Computed values

harmonic transition-state theory on r²SCAN+rVV10//rev-vdW-DF2 gives the reaction Ru(Me-amd)(CO)* → Ru(CO)* + Me-amd* on Ru(0001) precovered with 9.8 O per nm² (1.02 nm² cell, Me-amd: N,N'-dimethylacetamidinate) (remark: the same calculation in rev-vdW-DF2 missed its lab check on clean surfaces' barriers; DFT didn't follow the whole path) a log10 of the forward rate constant in s⁻¹ (200 °C) of -0.3, a log10 of the forward rate constant in s⁻¹ (300 °C) of 1.6, a log10 of the forward rate constant in s⁻¹ (400 °C) of 2.9 and a log10 of the backward rate constant in s⁻¹ (300 °C, per site at unit coverages) of 3.2.
harmonic transition-state theory on rev-vdW-DF2 predicts that the reaction Mo(acac)* + O* → Mo(CH3C(O)CHC(CH2)O)* + OH* on Mo(111) (acac: acetylacetonate) (remark: this method missed its lab check on barriers) has a log10 of the forward rate constant in s⁻¹ (200 °C, per site at unit coverages) of 4.6, a log10 of the forward rate constant in s⁻¹ (300 °C, per site at unit coverages) of 5.9, a log10 of the forward rate constant in s⁻¹ (400 °C, per site at unit coverages) of 6.9 and a log10 of the backward rate constant in s⁻¹ (300 °C, per site at unit coverages) of 6.2.